First-principles data

hydroxylated α-cristobalite SiO₂(101) (single silanols, 4.9 OH/nm²), band of the twist of CH2 bonded to C and Si (mixed with the rock of CH3 bonded to C; the lower in wavenumber of 2 such; one mode per cell) at the reacting site after the step O-H* + Si(nPr)(OMe)3 → O-Si(nPr)(OMe)2* + MeOH, 1.6 nm² cell
functional: rev-vdW-DF2
remark: not checked against measurements; the product may have lower forms
IR band intensity per simulation cell (electric field along the surface normal): 3.4 km/mol

adsorbate-free Si(001)-(2x1), band of the wag of SiH2 bonded to Si (mixed with the wag of H bonded to two Si; one mode per cell) at the reacting site after the step Si2H6(g) → Si2H5* + H* (at the two atoms of one dimer (bare Si and bare Ge)), 2.4 nm² cell
functional: rev-vdW-DF2
remark: not checked against measurements; the product may have lower forms
IR band intensity per simulation cell (electric field along the surface normal): 23 km/mol

β-Si₃N₄(0001) with NH₂ and NH coverages of 6.0 and 6.0 nm⁻², band of the antisymmetric C-H stretch of CH3 bonded to C (2 modes per cell) at the reacting site after the step N-H* + Si(nPr)Cl3 → N-Si(nPr)Cl2* + HCl, 1.5 nm² cell
functional: GGA-PBEsol
remark: not checked against measurements; the product may have lower forms
IR band intensity per simulation cell (electric field along the surface normal): 16 km/mol